Simulation summary

| crystal | symmetry | system | expt. | theory | remark | result |
|---|---|---|---|---|---|---|
| nickel | - | +0.8% uniaxial strain along [001] | unstrained Ni (fcc, Fm-3m): ordered moment = 0.6 μB (for Ni, 0 K, neutron diffraction) | SCAN | - | density of states within about 0.2 eV of the Fermi level 1.183 states/eV per atom; mean Fermi velocity 3.633 10⁵ m/s; spin polarisation near the Fermi level -76.23 %; largest spin moment on one atom 0.763 μB; energy relative to the unstrained cell 0.194 meV/atom; uniaxial stress, positive in tension 1.325 GPa |
| ThSbTe | P4/nmm | -1% biaxial strain in the (100) plane | - | PBEsol | doubtful | density of states within about 0.2 eV of the Fermi level 0.484 states/eV per atom |
| Ag₅AuIn₂ | C222 | -0.8% uniaxial strain along [010] | - | PBEsol | doubtful: the k-mesh, or the interpolation on it, may be too coarse | density of states within about 0.2 eV of the Fermi level 0.305 states/eV per atom |
| Hf₅VC₄ | P3̄m1 | - | - | PBE | - | density of states within about 0.2 eV of the Fermi level 0.311 states/eV per atom |
| BaAg₂Pb | R3̄m | -3% uniaxial strain along [0001] | - | LDA | - | density of states within about 0.2 eV of the Fermi level 0.312 states/eV per atom; mean Fermi velocity 6.616 10⁵ m/s |
| ordered MoS₀.₂₅Se₀.₂₅Te₁.₅ | - | 2D sheet | - | r2SCAN | - | density of states within about 0.2 eV of the Fermi level 0.282 states/eV per atom |
| B2 ruthenium aluminide | Pm3̄m | -1.5% biaxial strain in the (001) plane | - | r2SCAN | - | density of states within about 0.2 eV of the Fermi level 0.723 states/eV per atom; mean Fermi velocity 5.979 10⁵ m/s; energy relative to the unstrained cell 7.355 meV/atom; mean in-plane stress, positive in tension -5.802 GPa |
| tungsten disilicide | P6/mmm | - | - | r2SCAN | - | density of states within about 0.2 eV of the Fermi level 0.394 states/eV per atom; mean Fermi velocity 8.486 10⁵ m/s |
| Ta₃Ti₂C₃Si₂ | R3m | - | - | PBE | - | density of states within about 0.2 eV of the Fermi level 0.570 states/eV per atom |
| Ta₃V | P2/m | +1.6% biaxial strain in the (001) plane | - | r2SCAN+SOC | - | density of states within about 0.2 eV of the Fermi level 1.417 states/eV per atom |
| ordered W₀.₄Mo₀.₆ | R3̄m | at 10 GPa | - | rSCAN | - | density of states within about 0.2 eV of the Fermi level 0.713 states/eV per atom |
| NiCu₃ | R3̄m | -0.5% biaxial strain in the (0001) plane | - | PBE | - | density of states within about 0.2 eV of the Fermi level 0.530 states/eV per atom; mean Fermi velocity 5.336 10⁵ m/s; energy relative to the unstrained cell 0.895 meV/atom |
| ordered NiGe₀.₅Si₀.₅ | Pmm2 | - | - | MS2 | - | density of states within about 0.2 eV of the Fermi level 0.288 states/eV per atom; mean Fermi velocity 6.141 10⁵ m/s |
| bct Sn | I4/mmm | - | - | PBEsol | - | density of states within about 0.2 eV of the Fermi level 0.530 states/eV per atom; mean Fermi velocity 15.52 10⁵ m/s |
| Hf₂Ta₃C₅ | R3̄m | +2% biaxial strain in the (0001) plane | - | r2SCAN | - | density of states within about 0.2 eV of the Fermi level 0.258 states/eV per atom |
| ZrTiN | Cmmm | - | - | LDA | - | density of states within about 0.2 eV of the Fermi level 0.559 states/eV per atom |
| MnPd | R-3m | - | MnPd (P4/mmm): ordered moment = 4.4 μB (for Mn, neutron diffraction) | WC | not the ground state | density of states within about 0.2 eV of the Fermi level 0.717 states/eV per atom; mean Fermi velocity 4.943 10⁵ m/s; spin polarisation near the Fermi level -55.86 %; largest spin moment on one atom 3.866 μB |
| ZrSSe | - | 2D sheet, on the lattice of MoSSe | - | PBE | - | density of states within about 0.2 eV of the Fermi level 0.759 states/eV per atom |
| PdAuSn8 | C222 | -0.8% uniaxial strain along [010] | - | PBE | - | density of states within about 0.2 eV of the Fermi level 0.367 states/eV per atom |
| ScBN₂ | P6̄m2 | - | - | LDA | doubtful | density of states within about 0.2 eV of the Fermi level 0.168 states/eV per atom |
| cobalt monoboride | Pnma | - | - | PBEsol | doubtful | density of states within about 0.2 eV of the Fermi level 0.215 states/eV per atom |
| SnGeS2Te2 | Pm | at 4.5 GPa | - | r2SCAN+D3(BJ) | - | density of states within about 0.2 eV of the Fermi level 0.423 states/eV per atom |
| La₃ScBr₃ | Pm3̄m | - | - | WC | - | density of states within about 0.2 eV of the Fermi level 1.358 states/eV per atom |
| RuIr | P6̄m2 | +0.5% biaxial strain in the (10-10) plane | - | WC | - | density of states within about 0.2 eV of the Fermi level 0.878 states/eV per atom; mean Fermi velocity 5.564 10⁵ m/s |